Calculated properties

[r2SCAN+rVV10] rutile-structured TiO₂ with P-for-Ti and N-for-O substitutions (1 and 1, respectively, per 8-f.u. supercell), lowest-energy config. found, stress σ = 0, s.g. P1 (remark: not checked against measurements): avg. bond distance for P = 1.575 Å, d_min of P bonds = 1.551 Å, P effective coordination number = 3.9, maximum displacement of phosphorus atoms from their ideal sites = 0.68 Å, avg. bond distance for Ti = 1.941 Å, d_min of Ti bonds = 1.779 Å